First-principles data

interstitial Cl in amorphous In-Ga-Zn oxide (In:Ga:Zn = 2:3:1)
functional: HISS
remark: a learned potential made the glass; not checked against measurements; a lower hop is often missed; one hop doesn't show how mobile it is
standard deviation over sites of the lowest single-hop barrier (charge -1, Cl moves to another place): 0.55 eV

interstitial F in amorphous In-Ga-Zn-O with an In:Ga:Zn atomic ratio of 4:1:1
functional: r²SCAN
remark: a learned potential made the glass; not checked against measurements; a lower hop is often missed; one hop doesn't show how mobile it is
standard deviation over sites of the lowest single-hop barrier (charge -1, F moves to another place): 0.45 eV

a-In-Zn-O (In:Zn = 1:5) containing an F_i defect
functional: r²SCAN
remark: a learned potential made the glass; not checked against measurements; a lower hop is often missed; one hop doesn't show how mobile it is
standard deviation over sites of the lowest single-hop barrier (charge -1, F moves to another place): 0.43 eV

interstitial F in amorphous In-Ga-Zn-O with an In:Ga:Zn atomic ratio of 2:1:2
functional: HSE
remark: a learned potential made the glass; not checked against measurements; a lower hop is often missed; one hop doesn't show how mobile it is
standard deviation over sites of the lowest single-hop barrier (charge -1, F moves to another place): 0.44 eV

interstitial O in amorphous InGaZnO4 of low density (5.53 g/cm³)
functional: r²SCAN
remark: a learned potential made the glass; not checked against measurements; it may sooner change its charge at most sites; a lower hop is often missed
standard deviation over sites of the lowest single-hop barrier (charge 0, the O-O bond passes to another pair of O): 0.20 eV

a-In-Al-O (In:Al = 2:1) containing an H_i defect
functional: HSE
remark: a learned potential made the glass; not checked against measurements; only 6 of 12 sites gave a value; in r2SCAN it would probably ionise first at most sites; a larger cell would probably lower r2SCAN's barrier at some sites
standard deviation over sites of the lowest single-hop barrier (charge -1, from H on metal to a hydroxyl): 0.21 eV